* WV2 in Fd-3m, No. 227: vdW-DF2 D(E) averaged from about 0.2 eV below to about 0.2 eV above EF 0.579 states/eV per atom
* AgSi in Immm, No. 71: HSEsol D(E) averaged from about 0.2 eV below to about 0.2 eV above EF 0.235 states/eV per atom, mean Fermi velocity ⟨vF⟩ 7.883 10⁵ m/s